Calculated properties

formula	system	method	result
gaseous GeH3(NHtBu)	-	PBE0-D3(BJ)	dipole moment μ 0.87 D; HOMO eigenvalue -6.57 eV; calculated E_gap (HOMO-LUMO) 6.30 eV; zero-point vibrational correction 424.4 kJ mol⁻¹; standard molar entropy at 298 K 389 J/(mol K); harmonic wavenumber of the strongest infrared band 2155 cm⁻¹
gaseous GaC6H17N2, the monomer of Ga2(C4H11N2)2(Me)4 (C4H11N2 has SMILES CC(C)(C)N[NH-])	from the crystal with space group Pca21, 4 formula units per primitive cell, an ordered model of a disordered crystal	rev-vdW-DF2	molecular dipole moment 1.02 D
gaseous MoI2	name: molybdenum diiodide	ωB97M-V without VV10//ωB97X-D3(BJ)	molecular dipole moment 2.75 D
gaseous WO2(NH2)	name: amidodioxotungsten	ωB97M-V without VV10//ωB97X-D3(BJ)	molecular dipole moment 4.86 D